r2SCAN on HSE06 geometries gives F on O's site next to N on O's site in bixbyite In2O3 (Ia-3) (charge +1, spin 1/2, about C1 symmetry, nucleus: In with 5 O at 2.13 to 2.26 Å and 1 N at 2.20 Å, 2.2 Å from the atom with the most spin) (remark: the isotropic part lacks core polarization) an isotropic ¹¹⁵In hyperfine coupling a of -153 MHz and an axial ¹¹⁵In hyperfine coupling b (A∥ = a + 2b) of -3.75 MHz.